MoSi2 in I4/mmm, interstitial Cl, under 1 bar each of HCl and H2, if no compound forms by r2SCAN+rVV10 on rescaled r2SCAN geometries (remark: not checked against measurements) => log₁₀ solubility of Cl (Cl/host atomic ratio) at 100 °C -128.1, log₁₀ solubility of Cl (Cl/host atomic ratio) at 400 °C -73.1, log₁₀ solubility of Cl (Cl/host atomic ratio) at 800 °C -47.4
Ti2CN in I41/amd, point defect Cl_i, Cl_C plus the kicked-out C atom, p_HCl = p_H2 = 1 bar, competing compounds not considered by PBEsol on rescaled r2SCAN geometries (remark: not checked against measurements; the lowest interstitial has a host atom off its site, which may take a high barrier to reach; in the undisturbed crystal it would dissolve less, bind to vacancies much more strongly and perhaps move faster; the small cell strains the interstitial, raising its energy) => log₁₀ solubility of Cl (Cl/host atomic ratio) at 100 °C -98.9, log₁₀ solubility of Cl (Cl/host atomic ratio) at 400 °C -57.1, log₁₀ solubility of Cl (Cl/host atomic ratio) at 800 °C -37.6
Hf (hafnium) in P63/mmc, Cl at a vacancy trap site, equilibrium vacancies, 1 bar HCl + 1 bar H2, compound formation excluded by PBEsol on rescaled r2SCAN geometries (remark: not checked against measurements) => log₁₀ solubility of Cl (Cl/host atomic ratio) at 100 °C -24.5, log₁₀ solubility of Cl (Cl/host atomic ratio) at 400 °C -15.4, log₁₀ solubility of Cl (Cl/host atomic ratio) at 800 °C -11.1
RhSi (rhodium silicide) in Pnma, point defect Cl_i, Cl kicks out one Si and occupies its site, Cl2 partial pressure of 1 bar, neglecting compound formation by r2SCAN meta-GGA (remark: not checked against measurements) => log₁₀ solubility of Cl (Cl/host atomic ratio) at 100 °C -72.4, log₁₀ solubility of Cl (Cl/host atomic ratio) at 400 °C -42.2, log₁₀ solubility of Cl (Cl/host atomic ratio) at 800 °C -28.1
NbN (niobium mononitride) in P-6m2, point defect Cl_i, Cl_N plus the kicked-out N atom, p_HCl = p_H2 = 1 bar, competing compounds not considered by r2SCAN meta-GGA (remark: not checked against measurements; the small cell strains the interstitial, raising its energy) => log₁₀ solubility of Cl (Cl/host atomic ratio) at 100 °C -127.3, log₁₀ solubility of Cl (Cl/host atomic ratio) at 400 °C -72.8, log₁₀ solubility of Cl (Cl/host atomic ratio) at 800 °C -47.5
TaN (tantalum mononitride) in P-6m2, point defect Cl_i, Cl kicks out one N and occupies its site, Cl2 partial pressure of 1 bar, neglecting compound formation by r2SCAN meta-GGA (remark: not checked against measurements; the small cell strains the interstitial, raising its energy) => log₁₀ solubility of Cl (Cl/host atomic ratio) at 100 °C -128.8, log₁₀ solubility of Cl (Cl/host atomic ratio) at 400 °C -73.5, log₁₀ solubility of Cl (Cl/host atomic ratio) at 800 °C -47.8